supported Ru2 cluster on low-cristobalite SiO2(101) covered with OSiMe3 at 2.4 groups/nm² and OH at 2.4 groups/nm², best structure from the search, no reaction with the substrate / HSE06+D3(BJ)//r²SCAN+rVV10 (remark: the same calculation in r2SCAN+rVV10 missed its lab check; may include a change of the surface itself; an atom lies within the surface; rests on an intact structure that is metastable against reacting with the surface; the flat form isn't level) / energy gain per atom on clustering of isolated adatoms (positive if clustering is favourable) 0.90 eV / reaction energy for cluster(N) → cluster(N−1) + isolated adatom, all adsorbed 1.81 eV / binding energy per atom relative to free atoms (positive = bound) 1.64 eV
Mo_2/Si(100)-(2×1) with each dimer capped by one OH and one H, all OH groups lying along one side of the row, lowest-energy motif found, surface reactions not excluded / rev-vdW-DF2 (remark: the same calculation in r2SCAN+rVV10 missed its lab check; may include a change of the surface itself; an atom lies within the surface; the lowest form lies wholly beneath the top layer; it reacts with the surface, and a lower structure may well be missing) / energy gain per atom on clustering of isolated adatoms (positive if clustering is favourable) 0.28 eV / formation energy per atom relative to the bulk metal 2.15 eV / binding energy per atom relative to free atoms (positive = bound) 4.61 eV
Zn_6/Ge(100)-p(2×2), clean, asymmetric dimers, best structure from the search, no reaction with the substrate / rev-vdW-DF2 (remark: the same calculation in r2SCAN+rVV10 missed its lab check) / energy gain per atom on clustering of isolated adatoms (positive if clustering is favourable) 0.18 eV / reaction energy for cluster(N) → cluster(N−1) + isolated adatom, all adsorbed 0.36 eV / formation energy per atom relative to the bulk metal 0.07 eV / binding energy per atom relative to free atoms (positive = bound) 1.04 eV / dissociation energy into adsorbed 4-atom and 2-atom clusters 0.66 eV / dissociation energy into adsorbed 3-atom and 3-atom clusters 0.42 eV
a 3-atom Re cluster on bare RuO2(110), lowest form found, including any reaction with the surface / PBEsol (remark: the same calculation in r2SCAN+rVV10 missed its lab check; it reacts with the surface, and a lower structure may well be missing; the slab's magnetism may be an artefact) / energy gain per atom on clustering of isolated adatoms (positive if clustering is favourable) 0.24 eV / formation energy per atom relative to the bulk metal 0.69 eV / binding energy per atom relative to free atoms (positive = bound) 8.10 eV
supported 4-atom Ag cluster on hydroxylated m-HfO2(-111) bearing 2.3 terminal and 2.3 bridging OH groups per square nanometre, best structure from the search, no reaction with the substrate / r²SCAN+rVV10 (remark: this method missed its lab check) / energy gain per atom on clustering of isolated adatoms (positive if clustering is favourable) 1.07 eV / reaction energy for cluster(N) → cluster(N−1) + isolated adatom, all adsorbed 1.63 eV / formation energy per atom relative to the bulk metal 1.23 eV / binding energy per atom relative to free atoms (positive = bound) 1.94 eV / dissociation energy into adsorbed 2-atom and 2-atom clusters 0.61 eV
magnesium cluster (n = 2) on a monolayer MoSe2 support, best structure from the search, no reaction with the substrate / PBEsol (remark: the same calculation in r2SCAN+rVV10 missed its lab check; a cluster changed between flat and heaped in this method) / energy gain per atom on clustering of isolated adatoms (positive if clustering is favourable) 0.19 eV / reaction energy for cluster(N) → cluster(N−1) + isolated adatom, all adsorbed 0.37 eV / formation energy per atom relative to the bulk metal 1.10 eV / binding energy per atom relative to free atoms (positive = bound) 0.62 eV
4-atom tin cluster supported on monolayer PtSe2 in the 1T phase, best structure from the search, no reaction with the substrate / PBEsol (remark: the same calculation in r2SCAN+rVV10 missed its lab check) / energy gain per atom on clustering of isolated adatoms (positive if clustering is favourable) 0.85 eV / reaction energy for cluster(N) → cluster(N−1) + isolated adatom, all adsorbed 1.34 eV / dissociation energy into adsorbed 2-atom and 2-atom clusters 1.84 eV
a 6-atom Mg cluster on bare MgO(100), lowest form found, unreacted with the surface / HSE06+D3(BJ)//r²SCAN+rVV10 (remark: the same calculation in r2SCAN+rVV10 missed its lab check; a larger cell may hold a lower, longer shape) / energy gain per atom on clustering of isolated adatoms (positive if clustering is favourable) 0.36 eV / binding energy per atom relative to free atoms (positive = bound) 0.98 eV / dissociation energy into adsorbed 4-atom and 2-atom clusters 1.24 eV
Mg_3 on TiN(111):O, with O in all sites of the next N layer, best structure from the search, no reaction with the substrate / RPBE (remark: the same calculation in r2SCAN+rVV10 missed its lab check; an idealized termination) / energy gain per atom on clustering of isolated adatoms (positive if clustering is favourable) -0.21 eV / reaction energy for cluster(N) → cluster(N−1) + isolated adatom, all adsorbed -0.18 eV / formation energy per atom relative to the bulk metal -0.50 eV / binding energy per atom relative to free atoms (positive = bound) 1.83 eV
a 6-atom Ru cluster on bare GaN(10-10), lowest form found, unreacted with the surface / HSE06+D3(BJ)//r²SCAN+rVV10 (remark: the same calculation in r2SCAN+rVV10 missed its lab check; the intact adatom is only metastable; a larger cell may hold a lower, longer shape; the program warned about an electronic state; the flat form isn't level) / energy gain per atom on clustering of isolated adatoms (positive if clustering is favourable) 1.42 eV
6-atom gold cluster supported on β-Si3N4(10-10) bearing 4.5 NH2 and 4.5 NH per square nanometre, best structure from the search, no reaction with the substrate / HSE06+D3(BJ)//r²SCAN+rVV10 (remark: the same calculation in r2SCAN+rVV10 missed its lab check; may include a change of the surface itself) / energy gain per atom on clustering of isolated adatoms (positive if clustering is favourable) 1.38 eV
Mn_6 cluster on the clean wurtzite ZnO(10-10) surface, best structure from the search, no reaction with the substrate / HSE06+D3(BJ)//r²SCAN+rVV10 (remark: the same calculation in r2SCAN+rVV10 missed its lab check; the intact adatom is only metastable; a larger cell may hold a lower, longer shape; the flat form isn't level) / energy gain per atom on clustering of isolated adatoms (positive if clustering is favourable) 0.25 eV
a 2-atom Co cluster on bare Si0.5Ge0.5(100), with buckled dimers (p(2×2)), lowest form found, including any reaction with the surface / HSE06+D3(BJ)//r²SCAN+rVV10 (remark: the same calculation in r2SCAN+rVV10 missed its lab check; an atom lies within the surface; it reacts with the surface, and a lower structure may well be missing) / energy gain per atom on clustering of isolated adatoms (positive if clustering is favourable) 0.48 eV / binding energy per atom relative to free atoms (positive = bound) 2.79 eV
Bi_2 cluster on the clean W-terminated WC(0001) surface, best structure from the search, no reaction with the substrate / r²SCAN+rVV10 (remark: this method missed its lab check) / energy gain per atom on clustering of isolated adatoms (positive if clustering is favourable) -0.05 eV / reaction energy for cluster(N) → cluster(N−1) + isolated adatom, all adsorbed -0.09 eV / binding energy per atom relative to free atoms (positive = bound) 4.14 eV
a 4-atom Nb cluster on monolayer 1T-HfS2, lowest form found, unreacted with the surface / PBEsol (remark: the same calculation in r2SCAN+rVV10 missed its lab check; rests on an intact structure that is metastable against reacting with the surface) / energy gain per atom on clustering of isolated adatoms (positive if clustering is favourable) 0.20 eV / formation energy per atom relative to the bulk metal 1.72 eV / dissociation energy into adsorbed 2-atom and 2-atom clusters 1.05 eV
6-atom titanium nucleus on the clean distorted cubic TaN(100) surface, best structure from the search, no reaction with the substrate / RPBE (remark: the same calculation in r2SCAN+rVV10 missed its lab check; the intact adatom is only metastable; a larger cell may hold a lower, longer shape; rests on an intact structure that is metastable against reacting with the surface; a soft, vacancy-free slab, unlike the real crystal) / energy gain per atom on clustering of isolated adatoms (positive if clustering is favourable) 0.74 eV
a 6-atom Sn cluster on bare ZrN(100), lowest form found, unreacted with the surface / PBEsol (remark: the same calculation in r2SCAN+rVV10 missed its lab check; the flat form isn't level) / energy gain per atom on clustering of isolated adatoms (positive if clustering is favourable) -0.10 eV / reaction energy for cluster(N) → cluster(N−1) + isolated adatom, all adsorbed -0.47 eV / dissociation energy into adsorbed 4-atom and 2-atom clusters -0.62 eV / dissociation energy into adsorbed 3-atom and 3-atom clusters -0.64 eV
Zn_5 on clean tetragonal W2N(001) (β-Mo2N structure), best structure from the search, no reaction with the substrate / PBEsol (remark: the same calculation in r2SCAN+rVV10 missed its lab check; the surface is metastable, as it has a lower form) / energy gain per atom on clustering of isolated adatoms (positive if clustering is favourable) 0.08 eV / reaction energy for cluster(N) → cluster(N−1) + isolated adatom, all adsorbed 0.32 eV / formation energy per atom relative to the bulk metal -0.51 eV / binding energy per atom relative to free atoms (positive = bound) 2.09 eV / dissociation energy into adsorbed 3-atom and 2-atom clusters 1.22 eV
Ir_6 on clean monoclinic ZrO2(-111), best structure from the search, no reaction with the substrate / PBEsol (remark: the same calculation in r2SCAN+rVV10 missed its lab check; rests on an intact structure that is metastable against reacting with the surface) / energy gain per atom on clustering of isolated adatoms (positive if clustering is favourable) 2.11 eV / reaction energy for cluster(N) → cluster(N−1) + isolated adatom, all adsorbed 2.48 eV / dissociation energy into adsorbed 4-atom and 2-atom clusters 2.86 eV / dissociation energy into adsorbed 3-atom and 3-atom clusters 2.76 eV
Fe4 cluster adsorbed on clean RuAl(110), best structure from the search, no reaction with the substrate / r²SCAN+rVV10 (remark: this method missed its lab check; the program warned about an electronic state; the slab's magnetism may be an artefact) / energy gain per atom on clustering of isolated adatoms (positive if clustering is favourable) 0.15 eV / reaction energy for cluster(N) → cluster(N−1) + isolated adatom, all adsorbed 0.31 eV / formation energy per atom relative to the bulk metal 0.58 eV / binding energy per atom relative to free atoms (positive = bound) 4.31 eV / dissociation energy into adsorbed 2-atom and 2-atom clusters 0.30 eV
2-atom palladium cluster supported on monolayer SnS2 in the 1T phase, best structure from the search, no reaction with the substrate / PBEsol (remark: the same calculation in r2SCAN+rVV10 missed its lab check; rests on an intact structure that is metastable against reacting with the surface; the flat form isn't level) / energy gain per atom on clustering of isolated adatoms (positive if clustering is favourable) -0.32 eV / reaction energy for cluster(N) → cluster(N−1) + isolated adatom, all adsorbed -0.64 eV / formation energy per atom relative to the bulk metal 0.89 eV / binding energy per atom relative to free atoms (positive = bound) 3.56 eV
Sn cluster with 4 atoms on Rh(111), best structure from the search, no reaction with the substrate / PBEsol (remark: the same calculation in r2SCAN+rVV10 missed its lab check) / energy gain per atom on clustering of isolated adatoms (positive if clustering is favourable) 0.09 eV / reaction energy for cluster(N) → cluster(N−1) + isolated adatom, all adsorbed 0.15 eV / dissociation energy into adsorbed 2-atom and 2-atom clusters 0.13 eV
Al_n (n = 3) on bare rutile-phase TiO2(110), best structure from the search, no reaction with the substrate / rev-vdW-DF2 (remark: the same calculation in r2SCAN+rVV10 missed its lab check; an atom lies within the surface; the lowest form lies wholly beneath the top layer; the intact adatom is only metastable; the program warned about an electronic state; depends on the slab's thickness) / energy gain per atom on clustering of isolated adatoms (positive if clustering is favourable) -0.37 eV / reaction energy for cluster(N) → cluster(N−1) + isolated adatom, all adsorbed -0.84 eV
a 3-atom Mg cluster on Cu(100), lowest form found, unreacted with the surface / r²SCAN+rVV10 (remark: this method missed its lab check; a much lower form may have been missed; the program warned about an electronic state) / energy gain per atom on clustering of isolated adatoms (positive if clustering is favourable) 0.07 eV / reaction energy for cluster(N) → cluster(N−1) + isolated adatom, all adsorbed 0.08 eV / formation energy per atom relative to the bulk metal -0.30 eV / binding energy per atom relative to free atoms (positive = bound) 2.12 eV
supported Fe_2 on the bare CoSi2(111) surface terminated by the Si-Co-Si trilayer, best structure from the search, no reaction with the substrate / RPBE (remark: the same calculation in r2SCAN+rVV10 missed its lab check) / energy gain per atom on clustering of isolated adatoms (positive if clustering is favourable) -0.77 eV / reaction energy for cluster(N) → cluster(N−1) + isolated adatom, all adsorbed -1.53 eV / formation energy per atom relative to the bulk metal 0.21 eV / binding energy per atom relative to free atoms (positive = bound) 4.06 eV
Ir_3 cluster on the bare TiSi2(001) surface of the C54 phase, lowest-energy motif found, surface reactions not excluded / r²SCAN+rVV10 (remark: this method missed its lab check; may include a change of the surface itself; it reacts with the surface, and a lower structure may well be missing; the thin slab distorts; the surface is metastable, as it has a lower form) / energy gain per atom on clustering of isolated adatoms (positive if clustering is favourable) -0.53 eV / formation energy per atom relative to the bulk metal -1.54 eV
Ag_3/(2×1)-O/W(110) (θ_O = 0.5 ML, O at 3-fold hollow sites), best structure from the search, no reaction with the substrate / PBEsol (remark: the same calculation in r2SCAN+rVV10 missed its lab check) / energy gain per atom on clustering of isolated adatoms (positive if clustering is favourable) 0.17 eV / reaction energy for cluster(N) → cluster(N−1) + isolated adatom, all adsorbed 0.27 eV / formation energy per atom relative to the bulk metal 0.46 eV / binding energy per atom relative to free atoms (positive = bound) 2.63 eV
Ti_3/(2×1)-O/Mo(110) (θ_O = 0.5 ML, O at 3-fold hollow sites), lowest-energy motif found, surface reactions not excluded / RPBE (remark: the same calculation in r2SCAN+rVV10 missed its lab check; it reacts with the surface, and a lower structure may well be missing) / energy gain per atom on clustering of isolated adatoms (positive if clustering is favourable) 0.93 eV / formation energy per atom relative to the bulk metal -1.13 eV / binding energy per atom relative to free atoms (positive = bound) 5.94 eV
In4 cluster adsorbed on clean InP(110), best structure from the search, no reaction with the substrate / rev-vdW-DF2 (remark: the same calculation in r2SCAN+rVV10 missed its lab check; the flat form isn't level) / energy gain per atom on clustering of isolated adatoms (positive if clustering is favourable) 0.29 eV / reaction energy for cluster(N) → cluster(N−1) + isolated adatom, all adsorbed 0.51 eV / binding energy per atom relative to free atoms (positive = bound) 2.27 eV / dissociation energy into adsorbed 2-atom and 2-atom clusters 0.72 eV
5-atom Re cluster on a free-standing MoS2 monolayer with 1/16 of the top-layer S atoms removed, best structure from the search, no reaction with the substrate / PBEsol (remark: the same calculation in r2SCAN+rVV10 missed its lab check; each separated part has a vacancy of its own; rests on an intact structure that is metastable against reacting with the surface) / energy gain per atom on clustering of isolated adatoms (positive if clustering is favourable) 0.96 eV / reaction energy for cluster(N) → cluster(N−1) + isolated adatom, all adsorbed 0.79 eV / dissociation energy into adsorbed 3-atom and 2-atom clusters 2.75 eV
a 2-atom W cluster on hydroxylated α-Al2O3(0001), with 15.3 bridging OH per nm², lowest form found, unreacted with the surface / HSE06+D3(BJ)//r²SCAN+rVV10 (remark: the same calculation in r2SCAN+rVV10 missed its lab check; may include a change of the surface itself; the intact adatom is only metastable; rests on an intact structure that is metastable against reacting with the surface) / energy gain per atom on clustering of isolated adatoms (positive if clustering is favourable) 1.63 eV / reaction energy for cluster(N) → cluster(N−1) + isolated adatom, all adsorbed 3.25 eV
gold cluster (n = 5) on a monolayer MoTe2 support, best structure from the search, no reaction with the substrate / rev-vdW-DF2 (remark: the same calculation in r2SCAN+rVV10 missed its lab check; the program warned about an electronic state; the flat form isn't level) / energy gain per atom on clustering of isolated adatoms (positive if clustering is favourable) 0.93 eV / reaction energy for cluster(N) → cluster(N−1) + isolated adatom, all adsorbed 0.98 eV / formation energy per atom relative to the bulk metal 1.17 eV / binding energy per atom relative to free atoms (positive = bound) 2.20 eV / dissociation energy into adsorbed 3-atom and 2-atom clusters 1.25 eV